First-principles data

A (001) slab of Be1 S4 Zn3 (No. 121) (terminated by a half-occupied layer of Zn over 2 S) was studied in DFT (r2SCAN), where its scalar surface stress ½ Tr f (positive if tensile) equals -0.4 N/m.
Within DFT (r2SCAN), the (10-10) surface of Nb2SnC MAX phase (P63/mmc) (ending in Sn (out of Nb2Sn) over 2 Nb (out of Nb2Sn) and 2 C) is found to have a scalar surface stress ½ Tr f (positive if tensile) of 1.7 N/m.